First-principles data

When SnAu4La (P6/mmm, hexagonal) is calculated with PBEsol, the electronic DOS in a window of about ±0.2 eV centered on the Fermi energy is 0.495 states/eV per atom, the Voigt–Reuss–Hill shear modulus is 14.30 GPa, the Young's modulus (Voigt–Reuss–Hill average) is 40.96 GPa, the elastic stiffness constant C11 is 153.1 GPa, the elastic stiffness constant C12 is 132.1 GPa and the elastic stiffness constant C13 is 65.57 GPa.
We ran PBEsol on V2Sn (I4/mmm) and found that its electronic DOS in a window of about ±0.2 eV centered on the Fermi energy is 0.667 states/eV per atom, its average vF is 3.297 10⁵ m/s, its Drude plasma energy ħω_p averaged over directions is 3.908 eV, its ħω_p,ab is 3.858 eV, its free-carrier plasma energy in the c direction is 4.006 eV and its mean ρ0 × λ over crystal directions is 12.70 10⁻¹⁶ Ω m².
We ran rSCAN on L12 Pt3Zr (Pm-3m, cubic) and found that its electronic DOS in a window of about ±0.2 eV centered on the Fermi energy is 0.172 states/eV per atom and its average vF is 3.814 10⁵ m/s.
We ran PBEsol on Ca4Pt2FeNiN2 (I4/mmm) and found that its electronic DOS in a window of about ±0.2 eV centered on the Fermi energy is 0.368 states/eV per atom, its spin polarisation of the electronic states near the Fermi level is -11.18 % and its largest local spin magnetic moment μ_spin is 1.273 μB.